Simulation summary

| crystal | system | method | zero-point correction to the activation barrier (from the adsorbed state) [eV] | zero-point correction to the transition-state energy (relative to the separated reactants) [eV] | zero-point correction to the adsorption energy before reaction [eV] | zero-point correction to the reaction energy (from the separated reactants to the product) [eV] |
|---|---|---|---|---|---|---|
| Si(111) surface with all other surface sites capped by H | reaction PH3(g) → PH2* + H* (dissociative adsorption) at two neighbouring top atoms (bare Si and bare Si), 1.15 nm² surface cell | r²SCAN+rVV10 | -0.10 | -0.02 | 0.09 | 0.05 |